Simulation summary

bare (001)-oriented monoclinic ZrO₂ surface, ordered monolayer of the thiol C6H6S (R-SH → RS* + H*, R = phenyl, H* on a surface anion) by BEEF-vdW on rev-vdW-DF2 geometries (remark: this kind of calculation missed its lab check) => packing density with the lowest energy per molecule (out of 2.48 and 3.73) 2.48 molecules/nm²
clean α-Al₂O₃(11̄02) surface, ordered monolayer of the thiol C8H18S (R-SH → RS* + H*, R = octyl, H* on a surface anion) by BEEF-vdW on rev-vdW-DF2 geometries (remark: this kind of calculation missed its lab check) => packing density with the lowest energy per molecule (out of 2.74 and 4.11) 2.74 molecules/nm²
bare tetragonal SrTiO3(001), SrO-ended, ordered monolayer of the sulfonic acid C6H6O3S (R-SO3H → RSO3* + H*, R = phenyl, H* on a surface anion) by r2SCAN+rVV10 on rev-vdW-DF2 geometries (remark: this kind of calculation missed its lab check; at one density or more, includes a rearrangement of the surface) => packing density with the lowest energy per molecule (out of 2.2, 3.3 and 4.95) 2.20 molecules/nm²
unfunctionalized NiAl(110), ordered monolayer of the sulfonic acid C18H38O3S (R-SO3H → RSO3* + ½ H2, R = octadecyl) by BEEF-vdW on rev-vdW-DF2 geometries (remark: this kind of calculation missed its lab check) => packing density with the lowest energy per molecule (out of 3.46 and 4.33) 4.33 molecules/nm²
bare WC(0001), ending in W, ordered monolayer of the phosphonic acid C4H11O3P (R-PO(OH)2 → RPO3H* + ½ H2, R = butyl) by BEEF-vdW on rev-vdW-DF2 geometries (remark: this kind of calculation missed its lab check) => packing density with the lowest energy per molecule (out of 3.42, 3.9 and 4.55) 4.55 molecules/nm²
bare tetragonal W2N(001), of the β-Mo2N type, ordered monolayer of the carboxylic acid C19H38O2 (R-COOH → RCOO* + ½ H2, R = octadecyl) by r2SCAN+rVV10 on rev-vdW-DF2 geometries (remark: this kind of calculation missed its lab check) => packing density with the lowest energy per molecule (out of 3.64 and 5.46) 5.46 molecules/nm²
4H-SiC (0001) bearing a single OH on each uppermost Si atom, ordered monolayer of the aminosilane C10H16F9NSi (O-H* + R-SiMe2(NMe2) → O-SiMe2R* + HNMe2, R = 1H,1H,2H,2H-perfluorohexyl) by BEEF-vdW on rev-vdW-DF2 geometries (remark: this kind of calculation missed its lab check; on the hexagonally stacked one of this polytype's two terraces) => packing density with the lowest energy per molecule (out of 2.04, 2.44 and 3.05) 2.04 molecules/nm²
bare Ta(110), ordered monolayer of the phosphonic acid C12H24F3O3P (R-PO(OH)2 → RPO3H* + ½ H2, R = 12,12,12-trifluorododecyl) by BEEF-vdW on rev-vdW-DF2 geometries (remark: this kind of calculation missed its lab check) => packing density with the lowest energy per molecule (out of 3.26, 3.72 and 4.35) 3.26 molecules/nm²
bare Rh(111) surface, ordered monolayer of the thiol C2H6S (R-SH → RS* + ½ H2, R = ethyl) by BEEF-vdW on rev-vdW-DF2 geometries (remark: this kind of calculation missed its lab check) => packing density with the lowest energy per molecule (out of 4.02, 4.6 and 5.36) 4.02 molecules/nm²
bare Nb(110) surface, ordered monolayer of the phosphonic acid C8H19O3P (R-PO(OH)2 → RPO3H* + ½ H2, R = octyl) by rev-vdW-DF2 (remark: this kind of calculation missed its lab check) => packing density with the lowest energy per molecule (out of 3.72, 4.34 and 5.21) 3.72 molecules/nm²
bare Cu(100), ordered monolayer of the thiol C7H8S (R-SH → RS* + ½ H2, R = benzyl) by BEEF-vdW on rev-vdW-DF2 geometries (remark: this kind of calculation missed its lab check; without the metal adatoms that real thiolates bind) => packing density with the lowest energy per molecule (out of 3.94, 4.51 and 5.26) 3.94 molecules/nm²
bare CoSi2(111), ending in a Si-Co-Si trilayer, ordered monolayer of the carboxylic acid C9H18O2 (R-COOH → RCOO* + ½ H2, R = octyl) by rev-vdW-DF2 (remark: this kind of calculation missed its lab check; at one density or more, includes a rearrangement of the surface) => packing density with the lowest energy per molecule (out of 3.28, 4.1 and 5.47) 4.10 molecules/nm²
bare Al(111) surface, ordered monolayer of the carboxylic acid C12H22O2 (R-COOH → RCOO* + ½ H2, R = undec-10-enyl) by optB88-vdW on rev-vdW-DF2 geometries (remark: this kind of calculation missed its lab check) => packing density with the lowest energy per molecule (out of 3.63, 4.15 and 4.84) 4.15 molecules/nm²
unpassivated (110) face of rutile-structured TiO₂, ordered monolayer of the carboxylic acid C9H18O2 (R-COOH → RCOO* + H*, R = octyl, H* on a surface anion) by r2SCAN+rVV10 on rev-vdW-DF2 geometries (remark: this kind of calculation missed its lab check; sensitive to the slab's thickness; at one density or more, not every molecule is bonded to the surface; at one density or more, protons moved, so the layer isn't quite the equation's product) => packing density with the lowest energy per molecule (out of 2.61, 3.49 and 5.23) 2.61 molecules/nm²
unpassivated (110) face of rutile-structured SnO₂, ordered monolayer of the carboxylic acid C5H10O2 (R-COOH → RCOO* + H*, R = butyl, H* on a surface anion) by rev-vdW-DF2 (remark: this kind of calculation missed its lab check; sensitive to the slab's thickness; at one density or more, not every molecule is bonded to the surface; at one density or more, protons moved, so the layer isn't quite the equation's product) => packing density with the lowest energy per molecule (out of 2.33, 3.11 and 4.66) 2.33 molecules/nm²
unfunctionalized TiC(100), ordered monolayer of the carboxylic acid C5H10O2 (R-COOH → RCOO* + ½ H2, R = butyl) by BEEF-vdW on rev-vdW-DF2 geometries (remark: this kind of calculation missed its lab check) => packing density with the lowest energy per molecule (out of 3.57, 4.29 and 5.36) 3.57 molecules/nm²
unfunctionalized AlN(101̄0), ordered monolayer of the sulfonic acid C10H5F17O3S (R-SO3H → RSO3* + H*, R = 1H,1H,2H,2H-perfluorodecyl, H* on a surface anion) by r2SCAN+rVV10 on rev-vdW-DF2 geometries (remark: this kind of calculation missed its lab check) => packing density with the lowest energy per molecule (out of 2.16, 2.59 and 3.24) 3.24 molecules/nm²
bare θ-TaN(0001), ending in Ta, ordered monolayer of the carboxylic acid C19H38O2 (R-COOH → RCOO* + ½ H2, R = octadecyl) by optB88-vdW on rev-vdW-DF2 geometries (remark: this kind of calculation missed its lab check; at one density or more, a carboxylate has bent over, and binds through its carbon too; at one density or more, a packing with broken molecules is lower, so the layer may not last) => packing density with the lowest energy per molecule (out of 3.84, 4.48 and 5.38) 3.84 molecules/nm²
bare Pt(111) surface, ordered monolayer of the thiol C11H24OS (R-SH → RS* + ½ H2, R = 11-hydroxyundecyl) by optB88-vdW on rev-vdW-DF2 geometries (remark: this kind of calculation missed its lab check) => packing density with the lowest energy per molecule (out of 3.75, 4.28 and 5) 3.75 molecules/nm²
unfunctionalized GaN(101̄0), ordered monolayer of the thiol C12H23F3S (R-SH → RS* + H*, R = 12,12,12-trifluorododecyl, H* on a surface anion) by rev-vdW-DF2 (remark: this kind of calculation missed its lab check) => packing density with the lowest energy per molecule (out of 2.43, 3.04 and 4.06) 3.04 molecules/nm²
Si(111), with one OH on each top Si atom, ordered monolayer of the aminosilane C8H21NSi (O-H* + R-SiMe2(NMe2) → O-SiMe2R* + HNMe2, R = butyl) by BEEF-vdW on rev-vdW-DF2 geometries (remark: this kind of calculation missed its lab check) => packing density with the lowest energy per molecule (out of 2.23, 2.61 and 3.13) 2.23 molecules/nm²
bare Ga₂O₃(010) in its β phase, ordered monolayer of the carboxylic acid C9H18O2 (R-COOH → RCOO* + H*, R = octyl, H* on a surface anion) by BEEF-vdW on rev-vdW-DF2 geometries (remark: this kind of calculation missed its lab check) => packing density with the lowest energy per molecule (out of 1.46, 2.91 and 4.37) 1.46 molecules/nm²
bare Ir(111), ordered monolayer of the carboxylic acid C12H22O2 (R-COOH → RCOO* + ½ H2, R = undec-10-enyl) by BEEF-vdW on rev-vdW-DF2 geometries (remark: this kind of calculation missed its lab check) => packing density with the lowest energy per molecule (out of 3.93, 4.49 and 5.24) 3.93 molecules/nm²
unfunctionalized TiN(100), ordered monolayer of the amine C10H6F17N (R-NH2 → RNH2*, R = 1H,1H,2H,2H-perfluorodecyl) by rev-vdW-DF2 (remark: this kind of calculation missed its lab check) => packing density with the lowest energy per molecule (out of 2.8, 3.2 and 3.74) 3.20 molecules/nm²
unfunctionalized MgO(100), ordered monolayer of the thiol C10H5F17S (R-SH → RS* + H*, R = 1H,1H,2H,2H-perfluorodecyl, H* on a surface anion) by r2SCAN+rVV10 on rev-vdW-DF2 geometries (remark: this kind of calculation missed its lab check; at one density or more, protons moved, so the layer isn't quite the equation's product) => packing density with the lowest energy per molecule (out of 2.84, 3.25 and 3.79) 3.79 molecules/nm²
bare Co(0001), ordered monolayer of the carboxylic acid C7HF5O2 (R-COOH → RCOO* + ½ H2, R = pentafluorophenyl) by optB88-vdW on rev-vdW-DF2 geometries (remark: this kind of calculation missed its lab check) => packing density with the lowest energy per molecule (out of 2.72, 3.17 and 3.81) 3.81 molecules/nm²
unpassivated (0001) face of hexagonal La₂O₃, ordered monolayer of the thiol C12H26S (R-SH → RS* + H*, R = dodecyl, H* on a surface anion) by BEEF-vdW on rev-vdW-DF2 geometries (remark: this kind of calculation missed its lab check; at one density or more, includes a rearrangement of the surface) => packing density with the lowest energy per molecule (out of 2.99, 3.74 and 4.99) 3.74 molecules/nm²
bare rutile GeO2(110), ordered monolayer of the phosphonic acid C18H39O3P (R-PO(OH)2 → RPO3H* + H*, R = octadecyl, H* on a surface anion) by r2SCAN+rVV10 on rev-vdW-DF2 geometries (remark: this kind of calculation missed its lab check; sensitive to the slab's thickness; at one density or more, not every molecule is bonded to the surface; at one density or more, protons moved, so the layer isn't quite the equation's product) => packing density with the lowest energy per molecule (out of 2.8, 3.74 and 4.2) 2.80 molecules/nm²